PdAl2Se4 (palladium aluminum selenide) (I-42m); HSE06; formation energy per atom: -0.66 eV atom⁻¹
BGa2InP3Sb (Amm2); r²SCAN; formation energy per atom: -0.23 eV atom⁻¹
Br3IO2W2 (P1); r²SCAN (remark: doubtful: it includes the strain energy of another functional's geometry); formation energy per atom: -1.18 eV atom⁻¹
La2Zr2BiPb intermetallic (Imma); rev-vdW-DF2 (remark: doubtful: it includes the strain energy of another functional's geometry); formation energy per atom: -0.46 eV atom⁻¹
CaLa2HfO6 (calcium lanthanum hafnium oxide) (R3); SevenNet-l3i5 (machine-learned potential); formation energy per atom: -3.42 eV atom⁻¹
Mg2Zn3Se5 (R3m); r²SCAN+D3(BJ) (remark: doubtful: it includes the strain energy of another functional's geometry); formation energy per atom: -1.07 eV atom⁻¹
Pb2SeTe (C2/m); GAM; formation energy per atom: -0.37 eV atom⁻¹
LaRuCoAs2 (lanthanum ruthenium cobalt arsenide) (I-4m2); HSE06; formation energy per atom: -0.78 eV atom⁻¹
Al2B2NP3 (C2); PET-OMat-S (machine-learned potential); formation energy per atom: -0.42 eV atom⁻¹
Lu2C (lutetium carbide) (P-3m1); PBEsol; formation energy per atom: -0.35 eV atom⁻¹
Ge2O8SnTi (Imm2); optB88-vdW (remark: doubtful: it includes the strain energy of another functional's geometry); formation energy per atom: -2.19 eV atom⁻¹
YInCu2Te4 (P2/m); optPBE-vdW; formation energy per atom: -0.49 eV atom⁻¹